DFT results

formula, theory, work of separation W_sep [J/m²], shortest interfacial contact distance [Å], interfacial dipole [eV]
P63/mmc InGaO3(11-20) on Pnma CaZrO3(010), r2SCAN+rVV10, 2.25, 1.98, 1.90